Calculated properties

Compound; Symmetry; System; Method; Remark; Result
cesium strontium chloride; #8; +1.5% [100] uniaxial strain; PBE0@PBE; -; calculated lowest direct bandgap 7.325 eV
H4MnO2BrCl; #8; +1.5% [010] uniaxial strain; PBE; doubtful; conduction-band effective mass 2.57 mₑ
Ga2CS; #160; ε = +2% along [0001], all other strain components zero; PBE; doubtful; total (electronic + ionic) dielectric constant 12.8
BiSbSTe2; #160; -; PBE+D3(BJ); -; calculated lowest direct bandgap 0.175 eV
HfNb3N4; #187; -2.25% biaxial strain parallel to (10-10); PET-OMAD-S (machine-learned potential); -; "elastic strain energy 18.11 meV per atom; mean in-plane stress (negative in compression) -12.42 GPa"
vanadium carbide; #225; same cell size and shape as TiC; AM05; -; "DOS near E_F (about ±0.2 eV) 0.656 states/eV per atom; average band velocity magnitude at E_F 4.174 10⁵ m/s"
Sn5Si; P3m1; -; r2SCAN; doubtful; DOS near E_F (about ±0.2 eV) 0.042 states/eV per atom
LaSi2; P6/mmm; -; PET-OMat-S (machine-learned potential); -; atomic volume 21.6 Å3/atom